hybrid DFT (HSE06) run on GeSi2 [Pmna, No. 53] (remark: doubtful: the k-points may have missed a band edge, or a crossing of bands) finished: theoretical widest band gap in the vicinity of the Fermi level = 1.023 eV, theoretical gap between the highest occupied and lowest unoccupied levels = 1.023 eV
hybrid DFT (HSE06) run on MnB2GeO6 [R-3], Sn substituting for B, 1 in 8 (remark: doubtful: the moment doesn't fit the electron count, so bands are partly filled on this k-mesh) finished: theoretical widest band gap in the vicinity of the Fermi level = 3.676 eV, theoretical gap between the highest occupied and lowest unoccupied levels = 0.000 eV, total spin magnetic moment of the cell = 19.75 μ_B, maximum local spin moment = 4.622 μ_B
hybrid DFT (HSE06) run on YAgZrS4 [Imma, No. 74], As-for-S substitution (next to 1 Ag, 2 Y and 1 Zr), 1 in 16 (remark: doubtful: the k-mesh, or the interpolation on it, may be too coarse) finished: theoretical widest band gap in the vicinity of the Fermi level = 0.710 eV
hybrid DFT (HSE06) run on NaCuClI [P3m1, No. 156], neutral Cu-site vacancy, 36-atom cell finished: theoretical widest band gap in the vicinity of the Fermi level = 3.248 eV, theoretical gap between the highest occupied and lowest unoccupied levels = 0.000 eV
r2SCANh run on scheelite-type BaWO4 [I41/a, No. 88], Hf-for-W substitution, 1 in 8 finished: theoretical widest band gap in the vicinity of the Fermi level = 4.321 eV, theoretical gap between the highest occupied and lowest unoccupied levels = 0.000 eV, total spin magnetic moment of the cell = 2 μ_B, maximum local spin moment = 0.452 μ_B
hybrid DFT (HSE06) run on SnSi11 [C222, No. 21], neutral Li interstitial defect, 48-atom cell finished: theoretical widest band gap in the vicinity of the Fermi level = 0.935 eV, theoretical gap between the highest occupied and lowest unoccupied levels = 0.000 eV
MGGAC run on ordered Mg0.4Cd0.6S0.2Se0.8 [Imm2, No. 44] finished: theoretical widest band gap in the vicinity of the Fermi level = 2.546 eV, theoretical gap between the highest occupied and lowest unoccupied levels = 2.546 eV
r2SCAN+D3(BJ)-ATM run on BaSi4O9 [P-6c2] finished: theoretical widest band gap in the vicinity of the Fermi level = 5.080 eV, theoretical gap between the highest occupied and lowest unoccupied levels = 5.080 eV
M06-2X run on Cd6S5Se [P-4m2, No. 115] finished: theoretical widest band gap in the vicinity of the Fermi level = 4.147 eV, theoretical gap between the highest occupied and lowest unoccupied levels = 4.147 eV
vdW-DF2 run on Cs2Cd2OSe2 [C2/m], Br substituting for Se, 1 in 8 finished: theoretical widest band gap in the vicinity of the Fermi level = 1.267 eV, theoretical gap between the highest occupied and lowest unoccupied levels = 0.000 eV
hybrid DFT (HSE06) run on Rb4Zn2PbSn [Amm2, No. 38], neutral Pb-on-Zn antisite defect, 32-atom cell (remark: doubtful) finished: theoretical widest band gap in the vicinity of the Fermi level = 0.369 eV, theoretical gap between the highest occupied and lowest unoccupied levels = 0.369 eV, total spin magnetic moment of the cell = 2 μ_B
hybrid DFT (HSE06) run on ordered Rb1.5K0.5AgP [Pm, No. 6], Hg-for-Ag substitution, 1 in 8 finished: theoretical widest band gap in the vicinity of the Fermi level = 1.517 eV, theoretical gap between the highest occupied and lowest unoccupied levels = 0.000 eV
DFT (r2SCAN) run on NaYSSe [R3m, No. 160], I-for-Se substitution, 1 in 7 finished: theoretical widest band gap in the vicinity of the Fermi level = 2.457 eV, theoretical gap between the highest occupied and lowest unoccupied levels = 0.000 eV
HISS run on SrGa2Se2Te2 [Cccm] finished: theoretical widest band gap in the vicinity of the Fermi level = 2.024 eV, theoretical gap between the highest occupied and lowest unoccupied levels = 2.024 eV
PBEsol+D3(BJ) run on BeZn4Te5 [R3m, No. 160], Bi-for-Zn substitution (site 3 of 4), 1 in 16 (remark: doubtful: the moment doesn't fit the electron count, so bands are partly filled on this k-mesh) finished: theoretical widest band gap in the vicinity of the Fermi level = 0.434 eV, theoretical gap between the highest occupied and lowest unoccupied levels = 0.000 eV
hybrid DFT (HSE06) run on ordered Ga0.125Al0.875P [P-42m, No. 111] finished: theoretical widest band gap in the vicinity of the Fermi level = 2.296 eV, theoretical gap between the highest occupied and lowest unoccupied levels = 2.296 eV
hybrid DFT (HSE06) run on Cs2SrSn2Se4 [C2/m, No. 12], neutral Se-site vacancy (3-fold site), 27-atom cell finished: theoretical widest band gap in the vicinity of the Fermi level = 0.991 eV, theoretical gap between the highest occupied and lowest unoccupied levels = 0.502 eV
r2SCANh run on CaMgSc4O8 [R3m], neutral O vacancy (next to 1 Ca, 1 Mg and 2 Sc), 28-atom cell finished: theoretical widest band gap in the vicinity of the Fermi level = 3.203 eV, theoretical gap between the highest occupied and lowest unoccupied levels = 1.704 eV
PBE0 run on Cs2MgPb [Cmcm, No. 63], neutral Pb-on-Mg antisite defect, 32-atom cell finished: theoretical widest band gap in the vicinity of the Fermi level = 0.982 eV, theoretical gap between the highest occupied and lowest unoccupied levels = 0.982 eV
DFT (PBEsol) run on ordered Ga0.6Al0.4P0.4As0.6 [C2, No. 5], Sn-for-Ga substitution (next to 3 As and 1 P), 1 in 9 finished: theoretical widest band gap in the vicinity of the Fermi level = 1.297 eV, theoretical gap between the highest occupied and lowest unoccupied levels = 0.000 eV
TASK run on As2Se3 [C2/m], Te substituting for As (3-fold site), 8.33% Te finished: theoretical widest band gap in the vicinity of the Fermi level = 0.611 eV, theoretical gap between the highest occupied and lowest unoccupied levels = 0.000 eV [experimental value: undoped As2Se3 (amorphous): optical gap = 1.76 eV (298 K, Tauc gap)]
hybrid DFT (HSE06) run on AgCuAl2S4 [I-42m, No. 121], In-for-Al substitution, 1 in 8 finished: theoretical widest band gap in the vicinity of the Fermi level = 2.278 eV, theoretical gap between the highest occupied and lowest unoccupied levels = 2.278 eV
DD-r2SCANH run on TaOCl2Br [C2/m], neutral Br vacancy, 30-atom cell (remark: doubtful) finished: theoretical widest band gap in the vicinity of the Fermi level = 2.433 eV
HSE03 run on CoTcCl6 [P-31m] finished: theoretical widest band gap in the vicinity of the Fermi level = 2.305 eV, theoretical gap between the highest occupied and lowest unoccupied levels = 2.305 eV, maximum local spin moment = 2.621 μ_B
LC-ωPBE run on stannite Cu2CdGeSe4 [I-42m, No. 121], Sc-for-Cd substitution, 1 in 5 finished: theoretical widest band gap in the vicinity of the Fermi level = 4.465 eV, theoretical gap between the highest occupied and lowest unoccupied levels = 4.465 eV, total spin magnetic moment of the cell = 1 μ_B, maximum local spin moment = 0.643 μ_B [experimental value: undoped Cu2CdGeSe4 (α, stannite type, I-42m): band gap = 1.29 eV]
hybrid DFT (HSE06) run on InPS2Se2 [P1, No. 1], Zn-for-In substitution, 1 in 6 finished: theoretical widest band gap in the vicinity of the Fermi level = 2.845 eV, theoretical gap between the highest occupied and lowest unoccupied levels = 0.000 eV
DFT (r2SCAN) run on CTGS (Ca3Ga3Si2TaO14), S-for-O substitution (next to 1 Ga and 1 Ta), 1 in 28 finished: theoretical widest band gap in the vicinity of the Fermi level = 3.767 eV, theoretical gap between the highest occupied and lowest unoccupied levels = 3.767 eV
GW (G0W0@r2SCAN) run on wolframite InTaO4 finished: theoretical widest band gap in the vicinity of the Fermi level = 5.465 eV, theoretical gap between the highest occupied and lowest unoccupied levels = 5.465 eV
hybrid DFT (HSE06) run on GaSb [P42/mnm, No. 136], neutral Ga-on-Sb antisite defect, 32-atom cell finished: theoretical widest band gap in the vicinity of the Fermi level = 0.394 eV, theoretical gap between the highest occupied and lowest unoccupied levels = 0.000 eV [experimental value: undoped GaSb (phase not stated): band gap = 0.67 eV (near room temperature)]
HSE06+SOC run on ordered W0.5Mo0.5S0.5Se1.5, freestanding sheet finished: theoretical widest band gap in the vicinity of the Fermi level = 1.867 eV, theoretical gap between the highest occupied and lowest unoccupied levels = 1.867 eV
HSE06+D3(BJ) run on TeS2 [C2, No. 5], Bi-for-S substitution, 1 in 16 finished: theoretical widest band gap in the vicinity of the Fermi level = 1.216 eV, theoretical gap between the highest occupied and lowest unoccupied levels = 0.000 eV
hybrid DFT (HSE06) run on Rb2PdSe2 [Immm], neutral Rb vacancy, 35-atom cell finished: theoretical widest band gap in the vicinity of the Fermi level = 1.782 eV, theoretical gap between the highest occupied and lowest unoccupied levels = 0.000 eV